DFT results

CaIn5Pb2 (space group P4/mmm) | r²SCAN | ρ_calc 7.75 g/cm3 | energy above the convex hull of competing phases 54 meV atom⁻¹ | atomization energy per atom 2.63 eV per atom | DOS(E_F) 0.47 per eV per atom
NbNiTe5 (space group Cmcm, No. 63) | r2SCAN+rVV10 | bulk modulus B 38 GPa